Computed values

amorphous InGaZnO4, In atom (neighbours O at 2.10, 2.11, 2.14, 2.19, 2.24 and 2.34 Å; nearest metal Ga at 2.94 Å; 8.13 Å from the defect) at an O vacancy holding one H (charge 0; as H on metal; the missing O was bonded to 2 Ga and 2 Zn; nearest metals Zn at 1.7 Å, Zn at 2.0 Å, Ga at 2.2 Å, Ga at 2.4 Å and Zn at 3.4 Å) by HSE06 on r2SCAN geometries (remark: not checked against measurements; a learned potential made the glass; this method's Ga and In couplings were 30 to 70% too small in two measured radicals; the isotropic part lacks core polarization; this form is never the stable one in HSE06) → isotropic hyperfine constant A_iso of ¹¹⁵In 56.2 MHz, ¹¹⁵In A-tensor principal value (smallest by absolute value) 53.9 MHz, second-strongest principal hyperfine coupling to the indium-115 nucleus 54.0 MHz, ¹¹⁵In HFCC (largest-magnitude principal component) 60.6 MHz